DFT results

Within DFT (PBE), GeSi2N4 in Pm ((100) in-plane biaxial strain of -0.8%) is found to have an E_strain of 2.099 meV atom⁻¹ and a mean in-plane normal stress in the tension-positive convention of -3.279 GPa.
rutile germania in P42/mnm (-0.75% [110] uniaxial strain) was studied in DFT (PBE), where its calculated direct band gap equals 1.233 eV. Experiment gives unstrained GeO2 (rutile, P42/mnm) a band gap of 4.68 eV.
Within DFT-LDA, Cd3S2Se in P31m is found to have a hole effective mass (harmonic mean over directions) of 0.211 m₀.
Sn3Ge3N8 in Pm (-2.25% biaxial strain in the (001) plane, other dimensions held) was studied in DFT (PBEsol), where its calculated direct band gap equals 0.771 eV.
Within r2SCAN meta-GGA, Fe3LaB4O12 in C2 is found to have a maximum spin magnetic moment on a single atom of 4.200 Bohr magnetons.
Mg6As2BiSb in C2 was studied in DFT (PBE), where its density ρ equals 3.817 g/cc and its mean distance to the closest neighbouring atom equals 2.740 Å.
Within DFT (PBE), MoW2NbSe8 in Pmm2 (-2% [001] uniaxial strain) (remark: doubtful: the average over energy may be far from the value at the Fermi level itself, and can even change the other way) is found to have a DOS near EF (about ±0.4 eV) of 0.274 states/eV per atom.
SnGeTe2 in P4mm was studied in rev-vdW-DF2, where its DOS near EF (about ±0.2 eV) equals 0.440 states/eV per atom and its avg. Fermi velocity vF equals 5.144 10⁵ m/s.
Sn2GeSiO8 in Cmmm (+2.4% [001] uniaxial strain) was studied in MACE-MPA-0 (machine-learned potential), where its E_strain equals 5.381 meV atom⁻¹ and its axial stress under uniaxial loading (tensile positive) equals 6.689 GPa.
Within DFT (PBE), FeCo3PtNi3 in P4mm (+2% uniaxial strain along [001], other dimensions held) is found to have a mean distance to the closest neighbouring atom of 2.534 Å, a shortest center-to-vertex distance in the Ni coordination polyhedron of 2.524 Å and a first-shell Ni bond distance (max.) of 2.634 Å.
Within DFT-LDA, AgP2SbSe6 in C2 (remark: doubtful) is found to have an electron effective mass of 0.21 m₀.
Within DFT (PBE), Mg2BaSb2 in P-3m1 is found to have a calculated direct band gap of 1.416 eV.
BaNi2AsSb in I4mm (+4.5% uniaxial strain along [001]) was studied in DFT (PBEsol), where its DOS near EF (about ±0.2 eV) equals 0.737 states/eV per atom, its E_strain equals 3.041 meV atom⁻¹ and its axial stress under uniaxial loading (tensile positive) equals 1.004 GPa.
Ga3AgLa in I-4m2 was studied in PET-MAD-S 1.6 (machine-learned potential), where its lowest zone-centre optic mode frequency (negative when imaginary) equals 39.26 cm⁻¹.
Mn2CuAsSe4 in Cm was studied in mBJ (remark: doubtful), where its calculated direct band gap equals 0.508 eV.
Zn3MgSe4 in Pm-3m was studied in DFT (PBE), where its G_Hill equals 38.84 GPa, its aggregate Young's modulus Y (VRH) equals 97.99 GPa, its elastic stiffness c11 equals 126.9 GPa, its elastic stiffness c12 equals 39.20 GPa, its elastic stiffness c44 equals 35.82 GPa and its polycrystalline Poisson's ratio ν (Hill average) equals 0.261.